First-principles data

Q: What does r2SCAN+U give for a neutral missing vanadium atom (Va(V)) in SrV₂O₉P₂ (Pnma) (V-rich conditions)?
A: The defect formation energy is 4.50 eV.

Q: What does r2SCAN give for HgNb₃ (P4/nmm)?
A: The density is 10.55 g/cm³, the energy above competing phases is 83 meV/atom, the cohesive energy is 4.86 eV/atom and the states at Fermi level is 0.64 per eV per atom.

Task: estimate the r2SCAN result for Sn₂CuCoY₂ (P2₁/m).
Answer: shear modulus 52 GPa and Young's modulus 128 GPa

Task: estimate the r2SCAN result for Li12Mg3Hf2Zr7N18 (Cm).
Answer: shear modulus 108 GPa and Young's modulus 260 GPa

Task: estimate the r2SCAN result for Ni₈O₇(01-15) (P-3m1) (slab: large).
Answer: adsorption energy of O by r2SCAN 0.33 eV, adsorption energy of SH by r2SCAN -1.41 eV and adsorption energy of O less that of SH by r2SCAN 1.73 eV

Q: What does r2SCAN give for Ti₄Pb₂O₉F₂ (C2/m)?
A: The energy of formation is -2.97 eV per atom.

Q: What does r2SCAN give for the (110) surface of InAl3N4 (I-42m)?
A: The surface energy is 2.21 J/m².

Task: estimate the r2SCAN result for Ti₃CN (P3m1).
Answer: shear modulus 64 GPa and Young's modulus 172 GPa

Q: What does r2SCAN give for Ir₁₃Fe₃ (Amm2)?
A: The volume is 13.9 Å³ per atom.

Q: What does r2SCAN give for Co4Ga3Al (I4/mmm)?
A: The shear modulus is 99 GPa and the Young's modulus is 252 GPa.

Task: estimate the r2SCAN result for Ga2Ti43O22 (P3m1).
Answer: density 5.15 g/cm³, energy above competing phases 48 meV/atom, cohesive energy 5.96 eV/atom and states at Fermi level 0.31 per eV per atom

Task: estimate the DD-r2SCANH with spin-orbit coupling result for AlBeZnPN₄ (P2₁/c).
Answer: calculated band gap 6.00 eV